1. Na₂FeTcF₈ (Cmmm): HSE06 computed E_g (direct) 3.58 eV
2. RbLaHgS3 (Cmcm): HSE06 computed E_g (direct) 2.79 eV, bandgap calculated with spin–orbit coupling (SOC) 2.77 eV, computed minimum vertical band gap in the presence of SOC 2.77 eV
3. C₁₆H₁₂F₁₆I₂N₂ (P1̄): r²SCAN+rVV10 computed E_g (direct) 4.57 eV, bandgap calculated with spin–orbit coupling (SOC) 4.34 eV
4. Rb₃Y₂AcTe₆ (C2/m): r²SCAN+rVV10 computed E_g (direct) 2.29 eV, bandgap calculated with spin–orbit coupling (SOC) 1.55 eV
5. BiCu₂O₂(AsO₄) (Pnma): HSE06 computed E_g (direct) 3.59 eV, bandgap calculated with spin–orbit coupling (SOC) 3.57 eV
6. KBaAmO₄ (I4mm): HSE06 computed E_g (direct) 3.11 eV
7. BaO (P6₃/mmc): HSE06 computed E_g (direct) 3.68 eV, bandgap calculated with spin–orbit coupling (SOC) 3.63 eV; vs expt.: BaO (NaCl type, Fm-3m): smallest direct gap 3.98 eV (single crystal, 2 K, direct gap at X point); BaO (rocksalt, Fm-3m): band gap 4.0 eV
8. Rb₂ZnCo₃F₁₂ (P1̄): HSE06 computed E_g (direct) 1.59 eV
9. Ba₃SnP₄ (Pnma): HSE06 computed E_g (direct) 1.20 eV, bandgap calculated with spin–orbit coupling (SOC) 1.09 eV, computed minimum vertical band gap in the presence of SOC 1.20 eV
10. Na₂HfSnSe₄ (P2/m): HSE06 computed E_g (direct) 0.52 eV, bandgap calculated with spin–orbit coupling (SOC) 0.33 eV, computed minimum vertical band gap in the presence of SOC 0.51 eV
11. C₆H₈N₂O₃ (P1̄): HSE06 computed E_g (direct) 3.97 eV, bandgap calculated with spin–orbit coupling (SOC) 3.96 eV
12. Rb₂KPuBr₆ (P2₁/c): HSE06 computed E_g (direct) 3.59 eV
13. C₄H₁₄Br₂N₂O (C2/c): HSE06 computed E_g (direct) 6.04 eV, bandgap calculated with spin–orbit coupling (SOC) 5.95 eV
14. SrHg2Br6 (C2/m): r²SCAN+rVV10 computed E_g (direct) 1.84 eV, bandgap calculated with spin–orbit coupling (SOC) 1.68 eV
15. Ca2Pt3O8 (R-3m): GW (G₀W₀@r²SCAN) computed E_g (direct) 3.20 eV, renormalisation factor Z at the valence-band maximum 0.75, QP weight at the CBM 0.77, bandgap calculated with spin–orbit coupling (SOC) 3.12 eV, computed minimum vertical band gap in the presence of SOC 3.25 eV
16. antiperovskite Li₃HSe: r2SCAN computed E_g (direct) 4.74 eV